First-principles data

amorphous InGaZnO4 (cooled at 3 K/ps), In atom (neighbours O at 2.08, 2.10, 2.11, 2.13 and 2.32 Å; nearest metal Ga at 3.14 Å; 3.81 Å from the defect) at an O vacancy (charge +1; the missing O was bonded to 1 In, 1 Ga and 2 Zn; nearest metals Ga at 1.6 Å, In at 2.1 Å, Zn at 2.5 Å, Zn at 2.5 Å and Zn at 3.7 Å) / r2SCAN meta-GGA (remark: a learned potential made the glass; this form is never the stable one in HSE06) / net s spin on the atom (in its PAW sphere): 0.004 electrons / net p spin on the atom (in its PAW sphere): 0.000 electrons / net d spin on the atom (in its PAW sphere): 0.000 electrons